## MgRu3Ta8 (space group P4/mmm)
r2SCAN+SOC results
E_form: -0.14 eV per atom

## Al2La2SrGe4 (space group P-1), P-1 order
DFT-r2SCAN results
E_form: -0.66 eV per atom